First-principles data

1. bare Si(100), with buckled dimers (p(2×2)) versus methylated amorphous SiO2 (a model of SiOCH), with 2.8 Si-CH3 and 1.4 OH per nm², initial uptake of Ge2H6 with no inhibitor, precursor at 10 Pa: transition-state theory on r2SCAN+rVV10 (no better than guessing on published processes) (remark: this method missed its lab check on sticking probabilities; first steps on ideal surfaces, not a film's selectivity; one patch of a glass that a learned potential made; the limits are for a further step that takes 1 s or no time; the slab may have a lower form; this approach missed its lab check on selectivity) lower limit of the log10 uptake rate ratio (bare Si/SiOCH) at 600 °C 11.1, upper bound of log₁₀ of the uptake rate on bare silicon relative to SiOCH at 600 °C 12.4